DFT results

According to DFT (r2SCAN), an In atom (bonded to 4 O; to 5 O without the defect; 2.29 Å from the defect) at an O vacancy (charge 0; the missing O was bonded to 2 In and 1 Ga; nearest metals Ga at 1.4 Å, In at 1.7 Å, In at 2.3 Å, Ga at 3.3 Å and Zn at 3.8 Å) in amorphous InGaZnO4 of low density (4.75 g/cm³) (remark: not checked against measurements; a learned potential made the glass; with the core hole its sign may differ) has an In 1s XPS binding energy shift (initial-state approximation) referenced to the mean of all In sites in the defect-free film of 0.37 eV and a change in the atom's initial-state In 1s binding energy on introducing the defect of 0.50 eV.